* α-AlF3 in R-3c, rhombohedral, O incorporated on the F sublattice (O_F): DD-RSH-CAM d_min(O–Al), q = +1 2.05 Å, O dopant offset from the lattice site at q = +1 0.01 Å, d_min(O–Al), q = 0 1.84 Å, O dopant offset from the lattice site at q = 0 0.08 Å, d_min(O–Al), q = -1 1.67 Å, O dopant offset from the lattice site at q = -1 0.09 Å